DFT results

r²SCAN run on Al₂SnS₄ [Cccm], (011) slab, terminated by 2 S over Al, from the bulk band edges finished: CBM depth below vacuum = 4.12 eV
r2SCAN+U run on NiSnF₆ [R-3], (01-12) slab, terminated by a half layer of F over 2 F and NiSn, from the bulk band edges finished: CBM depth below vacuum = 5.43 eV
r²SCAN run on Ag₂NiCr₃Se₈ [R-3m], (0001) slab, terminated by a half layer of Ni over Ag finished: Ni magnetic moment (topmost sites, within atomic spheres) = 0.93 μB, Cr magnetic moment (topmost sites, within atomic spheres) = 2.79 μB
r2SCAN+rVV10 run on KHgSbS₃ [C2/c], (001) slab, terminated by K over Sb finished: change in distance of the outermost K atoms from the slab midplane on relaxation = -0.04 Å
r2SCAN+rVV10 run on YTe2 [P4/nmm], (001) surface, ending in half a plane of Te over Y finished: electron work function = 5.75 eV
r²SCAN run on barium tetratitanate [Pmmn], (011) slab, terminated by BaO over O finished: change in distance of the outermost O atoms from the slab midplane on relaxation = 0.04 Å, change in distance of the outermost Ba atoms from the slab midplane on relaxation = -0.44 Å
r2SCAN+rVV10 run on SrMo2O5(SeO3)2 [P-1] finished: layer thickness d (between outermost atomic centres) = 5.95 Å, center-to-center distance between adjacent layers in the bulk = 6.52 Å, minimum interatomic separation between neighbouring layers = 2.80 Å
r2SCAN+rVV10 run on ZrSe3 [Cmcm], (110) surface, ending in Se over Se and Zr finished: directionally averaged tensile surface stress = 0.2 N/m
r²SCAN run on Ru2Ge3 [Pbcn], self-trapped electron (remark: no self-trapped carrier was found) finished: trapping energy E_trap = 0.00 eV
r2SCAN+rVV10 run on Li₂UCl₆ [P-31c] finished: μ_U = 1.88 μB
r²SCAN run on monopotassium phosphate [Fdd2], (100) slab, terminated by O over HO, from the bulk band edges finished: valence band maximum below the vacuum level = 7.77 eV
r²SCAN run on LaRh₃B₂ [P6/mmm], (10-10) slab, terminated by a half layer of LaRh over B finished: electron work function = 2.98 eV
HSE06 run on BaSiO3 [R-3m], C on O's site, site 9e at 0.5 0 0 (remark: further charges may be stable) finished: charge-state transition level (−/2−) referenced to the VBM = 3.31 eV, charge-state transition level (−/2−) under the CBM = 2.00 eV
r²SCAN run on Hf5C4N [Immm], dilute Te solute (remark: it replaces N) finished: solution enthalpy at the solid solubility limit = 5.51 eV, solute relaxation volume = 23.7 Å³ per solute atom
r2SCAN+U run on 2H-AgFeO2 [P63/mmc], (10-11) surface, ending in half a plane of Fe over O finished: surface energy σ = 1.13 J/m^2
r2SCAN+rVV10 run on α-stannous oxide [P4/nmm], (001) slab, terminated by Sn over 2 O finished: change in distance of the outermost Sn atoms from the slab midplane on relaxation = 0.02 Å
r²SCAN run on Nb₂Co₂₁B₆ [Fm-3m], (110) slab, terminated by Co over 4 Co and, on the other side, terminated by Nb₂Co₇B₂ over Co finished: averaged surface energy E_surf = 2.85 J/m^2, directionally averaged mean tensile surface stress f = 2.2 N/m
HSE06 run on Na₃NdSc₂Te₆ [C2/m], Mg on the Sc site (remark: 4f levels left out) finished: charge-state transition level (0/−) referenced to the VBM = 0.02 eV, charge-state transition level (0/−) under the CBM = 1.49 eV
HSE06 run on hafnium orthosilicate [I4₁/amd], complex of Al on the Si site and Y on the Hf site (remark: the host may rearrange around Al_Si–Y_Hf(+1)) finished: charge-state transition level (+/−) referenced to the VBM = 0.47 eV, charge-state transition level (+/−) under the CBM = 6.77 eV
r2SCAN with HSE06 band edges run on Zn₃P₂S₈ [P-4n2], Cl on the S site, most favourable growth environment for this defect, position 8i, (x, y, z) = (0.03, 0.24, 0.37) (remark: further charges may be stable) finished: E_form (EF at midgap) = 1.47 eV
r²SCAN run on CaAg₂F₄ [Cmmm], (241) slab, terminated by 2 F over CaAg₂, from the bulk band edges finished: CBM depth below vacuum = 4.68 eV
r2SCAN with HSE06 band edges run on Rb₂TbYO₄ [P-3m1], Mg on the Y site finished: number of singly occupied orbitals in the +1 charge state = 0.00, number of singly occupied orbitals in the 0 charge state = 1, number of singly occupied orbitals in the -1 charge state = 0.00
r2SCAN with HSE06 band edges run on SrSnTeO₆ [P312], Al on the Sn site (remark: further charges may be stable) finished: zero-phonon line (ZPL) for electron capture at q = 0 = 2.73 eV, reorganization energy for electron capture by the q = 0 defect = 1.71 eV, mean phonon energy ħω for electron capture at q = 0 = 66 meV, lower bound on the HR factor for electron capture at charge 0 = 25.8, classical ΔEb for nonradiative electron capture at charge 0 = 0.15 eV, emission maximum assuming radiative electron capture by a center of charge 0 = 1.03 eV
r²SCAN run on WRu7 [P-6m2], dilute Sn solute (remark: it replaces Ru; with a chemical potential of -0.01 eV for the replaced atom) finished: solution energy relative to the elemental solute = 0.72 eV
r²SCAN run on La₃CuSnS₇ [P6₃], neutral vacancy on the S sublattice, 6c site (0.09, 0.57, 0.26), under S-rich conditions finished: unrelaxed formation energy E_f = 2.48 eV, variation of the total magnetic moment = 0.0 μB
r2SCAN+rVV10 with HSE06 band edges run on Ca₃SnTe₄ [P4/mmm], vacancy on the Te sublattice, Wyckoff 1d, x = 0.5, y = 0.5, z = 0.5, most favourable chemical potentials for this defect finished: formation energy at the VBM for charge state +2 = 1.93 eV, formation energy at the VBM for charge state 0 = 2.52 eV, formation energy at the VBM for charge state -1 = 3.30 eV, formation energy at the VBM for charge state -2 = 4.20 eV
r2SCAN+rVV10 with HSE06 band edges run on digallium tritelluride [Cc], Sb on the Te site, site at 0.17 0.08 0.39, multiplicity 4, Wyckoff letter a finished: charge-state transition level (0/−) referenced to the VBM = 0.03 eV, charge-state transition level (0/−) under the CBM = 1.32 eV
r2SCAN with HSE06 band edges run on β-yttrium trifluoride, interstitial Cu atom (remark: further charges may be stable) finished: charge-state transition level (3+/2+) referenced to the VBM = 1.53 eV, charge-state transition level (3+/2+) under the CBM = 8.73 eV, charge-state transition level (2+/+) referenced to the VBM = 4.32 eV, charge-state transition level (2+/+) under the CBM = 5.94 eV, charge-state transition level (+/−) referenced to the VBM = 7.61 eV, charge-state transition level (+/−) under the CBM = 2.64 eV
r²SCAN run on HZO [Pc], complex of a vacancy on the Hf sublattice and an interstitial H atom, alloy in an ordered configuration (remark: v_Hf–H_i(-5) may not be converged; v_Hf can rearrange into a lower defect) finished: association energy for (V(Hf)-Hᵢ)′′′′′ formed from V(Hf)′′′′ + Hᵢ′ (> 0 is attractive) = 0.18 eV
r²SCAN run on cubic perovskite CsCdF3 [Pm-3m], (210) surface, ending in F (out of CdF2) over Cs (out of CsF) and CdF2, from the bulk band edges finished: CBM depth below vacuum = 2.98 eV
r2SCAN+U run on cesium hexafluorocobaltate(IV) [Fm-3m], (111) slab, terminated by Cs over 3 F, from the bulk band edges finished: CBM depth below vacuum = 5.23 eV
r²SCAN run on LuFe2Si2 [I4/mmm], (001) surface, ending in half a plane of Lu over Si finished: directionally averaged tensile surface stress = 1.9 N/m